PBEsol on HSE06 geometries run on monoclinic zirconium oxide, complex of a H interstitial and Al incorporated on the Zr sublattice (H_{i}–Al_{Zr}), charge -1, spin 1/2, about C1 symmetry, nucleus: Zr with 7 O at 2.03 to 2.31 Å, 3.92 Å from the atom with the most spin (remark: not checked against measurements; this charge is never the stable one) finished: CQ(⁹¹Zr) = -31.6 MHz